DFT results

monoclinic hafnium(IV) oxide (P21/c), Hf-site Ti, total magnetic moment 1 μB for q = -1 and 2 μB for q = -2 by r2SCAN → mass-weighted displacement ΔQ between charge states -1 and -2 1.28 amu^½ Å, ΔR_max between charge states -1 and -2 0.10 angstrom
diamond cubic Si (Fd-3m), Au on Si's site next to interstitial F, net spin 2 μB at charge 0 and 1 μB at charge -1 by DD-r²SCAN (remark: it has rearranged away from the named sites; the spin is unsure) → mass-weighted displacement ΔQ between charge states 0 and -1 7.63 amu^½ Å, ΔR_max between charge states 0 and -1 0.85 angstrom